DFT results

| compound | symmetry | system | functional | mean lattice thermal conductivity at 300 K [W/(m K)] | mean lattice thermal conductivity at 300 K with a single isotope of each element [W/(m K)] |
|---|---|---|---|---|---|
| Mg3ZnO4 | C2/m | +0.75% biaxial strain in the (100) plane | PET-OMAD-S (machine-learned potential) | 10.61 | 10.94 |